Simulation summary

crystal, symmetry, case, method, result
half-Heusler TaRuSb, -, "Ir atom occupying a Ru lattice site, 1 in every 8 substituted", MACE-MPA-0 (machine-learned potential), substitution energy -0.16 eV
ordered In0.6Al0.4P0.4As0.6(11-20) slab, "R3m, rhombohedral", 6.2 Å thick film, r2SCAN meta-GGA, surface energy per unit area 0.76 J m-2